Computed values

Calculations on the neutral V_Te defect in tetragonal AlInBaTe₄ [No. 125] (Te-rich regime) with r2SCAN+rVV10 yield an energy of formation with atoms fixed at their unrelaxed positions of 3.15 eV and a ΔM_tot of 0.0 μ_B. Calculations on a neutral Ta vacancy in Ta4SiTe4 [Pbam] (site 4g at 0.06 0.12 0, Ta-rich) with r2SCAN+rVV10 yield an energy of formation with atoms fixed at their unrelaxed positions of 3.54 eV and a ΔM_tot of 0.0 μ_B.